First-principles data

Compound; Symmetry; Theory; Volume per atom [Å³/atom]
BaMgS2; Fdd2; r²SCANh; 27.2
Nb8Si; P4bm; DFT (r2SCAN); 17.6